Simulation summary

| crystal | symmetry | case | method | remark | top optical phonon [cm⁻¹] |
|---|---|---|---|---|---|
| Ti2MoAl | Ama2 | - | PET-MAD-S 1.6 (machine-learned potential) | without LO-TO splitting | 323 |
| BBr3 | P63/m | at 1 GPa | rVV10 | without LO-TO splitting | 753 |